Computed values

At the r²SCAN+rVV10 level, GeBi2Po4 (R-3m) shows a size of the Bi NMR quadrupolar coupling C_Q of 37.1 MHz and a highest NQR transition frequency for Bi of 6.19 MHz.
At the r²SCAN+U level, GaCrMoO6 (P4_2nm) shows a size of the Cr NMR quadrupolar coupling C_Q of 1.31 MHz, a highest NQR transition frequency for Cr of 0.658 MHz, an EFG V_zz (Mo) of -3.33 ×10²¹ V/m², a η of the EFG at Mo of 0.93, a size of the Mo NMR quadrupolar coupling C_Q of 1.77 MHz and a highest NQR transition frequency for Mo of 0.473 MHz.
According to r²SCAN+rVV10, C22H26Br2N2O2 (P-1) has a size of the N NMR quadrupolar coupling C_Q of 3.63 MHz, a highest NQR transition frequency for N of 2.81 MHz, an EFG V_zz (Br) of 73.3 ×10²¹ V/m², a η of the EFG at Br of 0.06, a size of the Br NMR quadrupolar coupling C_Q of 547 MHz and a highest NQR transition frequency for Br of 274 MHz.
According to DFT-r2SCAN, Mg4NiIn (Immm) has a size of the In NMR quadrupolar coupling C_Q of 77.7 MHz and a highest NQR transition frequency for In of 12.0 MHz.